the gas-phase abstraction Ni(dmap)2 + H → Ni(CH3N(CH3)CHCH(CH3)O)(dmap) + H2 (dmap: 1-dimethylamino-2-propoxide) was studied in transition-state theory with Eckart tunneling on r2SCAN-D4//ωB97X-D3(BJ) (remark: not checked against measurements; spin-contaminated), where its log10 of the bimolecular rate constant in cm³/(molecule·s) at 100 °C (high-pressure limit) equals -10.1, its log10 of the bimolecular rate constant in cm³/(molecule·s) at 200 °C (high-pressure limit) equals -10.1, its log10 of the bimolecular rate constant in cm³/(molecule·s) at 300 °C (high-pressure limit) equals -10.1 and its log10 of the bimolecular rate constant in cm³/(molecule·s) at 400 °C (high-pressure limit) equals -10.1.

Within CCSD(T)//ωB97X-D3(BJ), gaseous Ni(NMe2) (name: (dimethylamido)nickel) (remark: not checked against measurements; spin-contaminated; a ground state's spin is unsure) is found to have an adiabatic electron affinity of 0.85 eV.

Within LAK on r2SCAN geometries, a Zn atom (bonded to 4 O; 3.40 Å from the defect) at interstitial H (charge -1; as H on metal; nearest metals Ga at 1.6 Å, Ga at 2.4 Å, Zn at 2.4 Å, Zn at 2.9 Å and In at 3.2 Å) in non-crystalline In–Ga–Zn oxide with [In]:[Ga]:[Zn] = 5:1:6 (remark: such values missed their lab check; a learned potential made the glass; usually not the lowest form at this charge) is found to have a ⁶⁷Zn NQCC (C_Q) of 12.5 MHz.

Within LC-ωPBE-D3(BJ)/SMD//B3LYP-D4, the aqueous cleavage of the Ge-Si bond of GeH2(SiH3)-SiH3 (a cluster model of SiGe) by HF with acetic acid (3 further explicit waters, etchant at 1 mol/L, its parts already together, direct path with no adduct) (remark: this method missed its lab check; ωB97M-V's barriers for Ge and SiGe are far above those from measured etch rates) is found to have an overall free-energy barrier ΔG‡ (25 °C, largest climb from the reactants or any earlier minimum) of 173.4 kJ mol⁻¹ and a log10 of the Eyring rate constant per bond (s⁻¹) at 25 °C and 1 M preassociated etchant of -17.6.

Within hybrid DFT (HSE06), the boron interstitial in monoclinic HfO2 (space group P21/c, monoclinic) (net spin moment: 1 μB for charge +2, 0 μB for charge +1, metastable defect configuration for charge +2) (remark: one charge is never the lowest (negative U)) is found to have a (+2/+1) thermodynamic transition level above the valence band edge of 3.00 eV and a (+2/+1) thermodynamic transition level below the conduction band edge of 2.72 eV.

An In atom (bonded to 5 O at 2.01 to 2.23 Å) in amorphous In-Ga-Zn oxide (In:Ga:Zn = 1:2:1) (defect-free, quenched sample 4) was studied in DFT (r2SCAN) (remark: such values missed their lab check, which had only other elements; a learned potential made the glass), where its C_Q(¹¹⁵In) equals -267 MHz and its quadrupole asymmetry parameter η equals 0.73.

The reaction Ti-O + H2O → Ti-OH + H-O of one molecule with one Ti-O bond in SrTiO3 glass (at one 1.8 Å bond picked for a low transition state, with the attacked Ti bonded to 5 O, and the leaving O to 1 Ti and 3 Sr at angles of 100°, 100° and 106° to the bond, at the transition state) was studied in r2SCAN+rVV10 (remark: a learned potential made the glass; other bonds change too; the attacked bond doesn't fully break; a higher saddle may lie on the way), where its distance of the departing oxygen atom from the attacked titanium atom equals 2.03 Å, its distance of the molecule's oxygen atom from the attacked titanium atom equals 2.33 Å, its distance between the attacking molecule's oxygen and the transferring hydrogen equals 1.81 Å and its r(leaving O···transferred H) equals 0.98 Å.

one Re atom on free-standing pristine monolayer 1T-PtS2 was studied in rev-vdW-DF2 on r2SCAN+rVV10 geometries (remark: not checked against measurements; assumes that the spin changes freely), where its out-of-plane migration barrier through the layer from the landing site equals 1.36 eV and its penetration barrier through the sheet from the most stable site equals 1.61 eV.

Within DFT (r2SCAN), interstitial potassium (K_i) diffusion in wurtzite AlN (path: the lowest for long-range travel within one plane, charge +1) (remark: depends on the cell's size; not checked against measurements) is found to have a migration barrier E_m of 1.12 eV.

Within r2SCAN+rVV10, the reaction SiMe3(NMe2) → SiMe3* + NMe2* (dissociative adsorption) on clean Au(111) (1.16 nm² surface cell) (remark: not checked against measurements) is found to have a precursor-state adsorption energy before reaction (negative = bound) of -1.00 eV and a reaction energy at the most stable site found, from separated reactants to product of 0.11 eV.

Within LAK on r2SCAN geometries, an O atom (bonded to 1 In and 3 Zn at 1.96 to 2.12 Å) in a-In-Zn-O (cation ratio In:Zn = 1:3) (pristine, quenched model 4) (remark: such values missed their lab check; a learned potential made the glass) is found to have a ¹⁷O quadrupole coupling constant (C_Q) of -2.79 MHz.

A Zn atom (bonded to 4 O; 3.19 Å from the defect) at an O vacancy holding one H (charge +1; as H on metal; the missing O was bonded to 1 In, 1 Ga and 1 Zn; nearest metals Zn at 1.9 Å, In at 2.1 Å, Ga at 2.7 Å, Zn at 3.4 Å and Zn at 3.4 Å) in low-density a-InGaZnO4 (ρ = 5.53 g/cm³) was studied in LAK on r2SCAN geometries (remark: such values missed their lab check; a learned potential made the glass; includes a lasting rearrangement of the glass; the sign means little, as η is near 1), where its ⁶⁷Zn NQCC (C_Q) equals -28.6 MHz.

Within DFT-PBEsol, polar orthorhombic (Pca21) HfO2 with Y on 6.25% of the cation sites, Sc on 6.25% of the cation sites and compensating vacancies on 3.12% of the O sites (stress-free, one quasi-random Hf28Y2Sc2O62 cell) (remark: not checked against measurements) is found to have an average high-frequency dielectric constant ε_∞ of 5.02.

Within transition-state theory on rev-vdW-DF2//r2SCAN+rVV10, the reaction Mo(CO)6 → MoC6O6(NH2)* (in which the surface's Si-N bond parts, with what it took from the surface in brackets) at a full inhibitor layer of butanoic acid (bound by nPrCOOH + NH2* → C4H7O2* + NH3; 4.3 per nm²), less one molecule per cell, on a-Si3N4 surface bearing 4.3 NH2 groups and 4.3 NH groups per nm² (1.16 nm² periodic slab, gas held at 10 Pa) (remark: not checked against measurements; its edge-sharing tetrahedra may be unusually reactive; one patch of a glass that a learned potential made; the slab has a lower form; with estimated vibrations) is found to have a log₁₀ of the net reaction rate per surface site (s⁻¹) at 150 °C, side reactions ignored of -16.8, a log₁₀ of the net reaction rate per surface site (s⁻¹) at 250 °C, side reactions ignored of -13.7 and a log₁₀ of the net reaction rate per surface site (s⁻¹) at 350 °C, side reactions ignored of -12.6.

the aqueous reaction HF + Si(OH)(OSiH3)(NHSiH3)2 → SiH3(OH) + SiF(OH)(NHSiH3)2 (undissociated molecules at 1 mol/L in pure water, no explicit solvent) was studied in ωB97M-V/SMD//B3LYP-D4 (remark: checked against only a few measurements; the continuum hydrates HF too weakly), where its Gibbs free energy of reaction at 25 °C equals -30.4 kJ mol⁻¹ and its electronic energy of reaction equals -23.3 kJ mol⁻¹.

Hydrogen substituting for oxygen in rock-salt MgO (defect charge of +1) was studied in DFT (r2SCAN), where its H–Mg distance to the 6 nearest Mg neighbors equals 2.20 Å and its force constant k of the H–Mg stretch (6 nearest Mg atoms) equals -0.4 eV/Å².

the gas-phase dissociation AlMeEt → AlMe + C2H5 was studied in B2GP-PLYP-D3(BJ)//ωB97X-D3(BJ) (remark: not checked against measurements), where its dissociation energy at 0 K equals 1.63 eV.

Within DFT (r2SCAN), wurtzite Al0.67Sc0.33N co-doped with Zn (2.08% of cation sites) and Si (2.08% of cation sites) (unstressed, disorder represented by a single Al30Sc16SiZnN48 quasirandom cell) is found to have an ε_⊥^S (static, E ⊥ c) of 9.53 and an ε_33^S (static) of 13.16.

Within harmonic transition-state theory on r2SCAN+rVV10//rev-vdW-DF2, the reaction Mo(CH2CHCH2)Cp(CO)2* → Mo(cyclo[CCHCHCHCH])(CH2CHCH2)(CO)2* + H* on Mo(110) precovered with 2.9 CH2CHCH2 per nm² (1.75 nm² cell) (remark: the same calculation in rev-vdW-DF2 missed its lab check on clean surfaces' barriers; the layer rearranges into a higher form than its reference, and a lower one may exist; the search may have missed a lower arrangement of the layer; may be too fast, as any rise to the separated fragments isn't counted) is found to have a log10(s_r) at 300 °C, with s_r the reactive sticking coefficient without blocking by the layer of 0.0.

Within r2SCAN+rVV10, the reaction TiI4 → TiI3* + I* on clean (100) surface of TiN (1.16 nm² supercell) is found to have a Ti–I separation at the saddle point for the bond that breaks of 4.30 Å, a minimum possible magnitude of the transition state's imaginary frequency of 41 cm^-1 and a ΔE_ZPE of the transition state with respect to the isolated reactants of 0.01 eV.

wurtzite MgO with 4 Be for Mg in 16 formula units (one special quasirandom structure, stress-free) was studied in DFT-PBEsol (remark: not checked against measurements; the wurtzite cell's phonons weren't tested), where its energy relative to the rock-salt phase equals 26.2 meV per formula unit.

wurtzite Al0.67Sc0.33N with 16.7% Y on the cation sublattice ((0001) layer biaxially strained by +3%, one Al24Sc16Y8N48 quasirandom cell, no configurational averaging) was studied in DFT-PBEsol (remark: not checked against measurements), where its longitudinal wave velocity along the c axis at constant electric displacement equals 6.36 km/s.

Ge-alloyed polar Pca2₁ Hf0.5Zr0.5O2 with Ge on 6.25% of cation sites ((111) thin film, -2% epitaxial strain, one Hf15Zr15Ge2O64 SQS supercell, lowest unconstrained path found for ferroelectric switching of 32 f.u.) was studied in HSE06 on r2SCAN+rVV10 geometries, where its computed band-gap energy (at the transition state) equals 5.57 eV.

Within RPBE//rev-vdW-DF2, Ru(CO)3 adsorbed on O-precovered Ru(0001) with 7.9 O atoms per nm² (surface cell area 1.02 nm²) (remark: the same calculation in rev-vdW-DF2 missed its lab check on clean surfaces) is found to have a formation energy referenced to solid Ru and gas-phase CH4, H2O and H2 of 6.05 eV and a change in adsorption energy relative to the clean surface (positive = weaker binding) of 1.10 eV.

Te-alloyed polar Pca2₁ ZrO2 with Te on 12.5% of cation sites (fully relaxed, one Zr28Te4O64 SQS, uniform switching through the tetragonal P4_2/nmc structure) was studied in DFT (LDA) (remark: not checked against measurements; the tetragonal structure is distorted), where its ferroelectric switching energy barrier equals 68.2 meV per formula unit, its ΔE(reversed − initial), same dopant site occupancy equals 1.4 meV per formula unit and its c-axis spontaneous polarization, half the polarization change on switching equals 47.1 μC cm⁻².

Within rev-vdW-DF2, CH3N(ads) → CH2N(ads) + H(ads) on Si-terminated tetragonal WSi2(112) (remark: the surface itself rearranges) is found to have a breaking C-H bond distance at the TS of 1.76 Å, a magnitude of the imaginary frequency at the transition state in the rigid-slab approximation of 765 cm^-1, a q_Bader(ads) at the TS of -1.61 e and a ZPE correction to the forward barrier of -0.18 eV.

Within CCSD(T)//ωB97X-D3(BJ), the gas-phase dissociative ionization e⁻ + TaCl(OMe) → TaCl + OCH3⁺ (rearranged) + 2 e⁻ (remark: not checked against measurements; a ground state's spin is unsure) is found to have a reaction threshold energy from thermochemistry at 0 K of 12.60 eV.

Cu(111) + 13.7 O/nm² (adsorbed on the bare surface) (0.66 nm² surface cell) was studied in RPBE//r2SCAN+rVV10 (remark: a rebuilt layer, which a real surface needn't reach; r2SCAN+rVV10 missed its lab check on level shifts), where its vacuum level relative to the Fermi level equals 4.93 eV and its work function change upon surface modification equals 0.27 eV.

Within DFT-PBEsol, the band of the antisymmetric C-H stretch of CH3 bonded to N (the 2nd highest in wavenumber of 3 such; one mode per cell) at the reacting site after the step O-H* + O-Hf(C5H5)(NMe2)2* → (O)2Hf(C5H5)(NMe2)* + HNMe2 (earlier: HfCp(NMe2)3 binds at O-H and loses NMe2 as HNMe2) on a-SiO2 surface at a coverage of 4.1 OH/nm² (cell area 1.5 nm²) (remark: one small patch, and a learned potential made the glass; the product may have lower forms) is found to have a mean length of the bonds involved in the stretch of 1.107 Å.

the 180° domain wall on (10-10) in wurtzite Ga0.630Sc0.370N (the zigzag inversion boundary IDB*, one random arrangement of 216 sites) was studied in r2SCAN+rVV10, where its mean bond length d_av of Ga away from the domain wall equals 1.963 Å, its mean bond length d_av of Sc away from the domain wall equals 2.079 Å, its l_av(Ga), domain wall equals 1.959 Å and its l_av(Sc), domain wall equals 2.077 Å.

A carbon–gold defect pair (C_Si–Au_Si) in diamond cubic Si (-1 charge state, spin-1, near-C_3v symmetry) was studied in r2SCAN on HSE06 geometries, where its total net spin on gold atoms equals 0.36 electrons, its total net spin on carbon atoms equals 0.02 electrons and its total net spin on silicon atoms equals 1.62 electrons.

substitutional chlorine at the oxygen site in a monoclinic HfO2(010) capacitor with two W(110) electrodes and 5.6 extra oxygen atoms per nm² (2.1 Å from the outermost electrode layer at interface 1, site with 2 Hf + 2 W nearest neighbours, areal density 9.4×10¹³ cm⁻²) was studied in hybrid DFT (HSE06) (remark: one site in one model; the defect moves or rebonds away from this site; includes another atom's leaving its site; includes a wider rearrangement of the stack; not checked against measurements), where its defect formation energy at the electrode Fermi level, referenced to Cl2 and O2 molecules equals 3.89 eV.